DFT results

harmonic transition-state theory on optB88-vdW//rev-vdW-DF2 predicts that CHCC* → CH* + C2* on Si-terminated CoSi$_{2}$(111) (remark: the same calculation in rev-vdW-DF2 missed its lab check on barriers) has a decadic logarithm of the forward rate coefficient in s⁻¹ at 200 °C of 0.8, a decadic logarithm of the forward rate coefficient in s⁻¹ at 300 °C of 3.0, a decadic logarithm of the forward rate coefficient in s⁻¹ at 400 °C of 4.6 and a log₁₀(k_−1/s⁻¹), reverse step, per site with θ = 1 for each reacting adsorbate, T = 300 °C of 9.7.
harmonic transition-state theory on r2SCAN+rVV10//rev-vdW-DF2 predicts that CH$_{3}$OH(a) → CH$_{3}$(a) + OH(a) on the molybdenum (321) surface (remark: the same calculation in rev-vdW-DF2 missed its lab check on barriers) has a decadic logarithm of the forward rate coefficient in s⁻¹ at 200 °C of 6.5, a decadic logarithm of the forward rate coefficient in s⁻¹ at 300 °C of 7.8, a decadic logarithm of the forward rate coefficient in s⁻¹ at 400 °C of 8.8, a log₁₀(k_−1/s⁻¹), reverse step, per site with θ = 1 for each reacting adsorbate, T = 300 °C of -15.4 and a log10 of the reaction probability per gas-surface collision at 300 °C of 0.0.
harmonic transition-state theory on r2SCAN+rVV10//rev-vdW-DF2 gives surface decomposition of SiI$_{2}$* to SiI* + I* on the Si termination of tetragonal-phase MoSi$_{2}$(112) (remark: the same calculation in rev-vdW-DF2 missed its lab check on barriers; a pose with a barely broken bond is lower) a decadic logarithm of the forward rate coefficient in s⁻¹ at 200 °C of 11.6, a decadic logarithm of the forward rate coefficient in s⁻¹ at 300 °C of 11.7 and a decadic logarithm of the forward rate coefficient in s⁻¹ at 400 °C of 11.8.
harmonic transition-state theory on RPBE//rev-vdW-DF2 predicts that HCN* decomposition to CN* + H* on the Si termination of C49-TiSi$_{2}$(021) in the a < c < b cell setting has a decadic logarithm of the forward rate coefficient in s⁻¹ at 200 °C of 3.5, a decadic logarithm of the forward rate coefficient in s⁻¹ at 300 °C of 5.2, a decadic logarithm of the forward rate coefficient in s⁻¹ at 400 °C of 6.4, a log₁₀(k_−1/s⁻¹), reverse step, per site with θ = 1 for each reacting adsorbate, T = 300 °C of 7.5 and a log10 of the reaction probability per gas-surface collision at 300 °C of -2.6.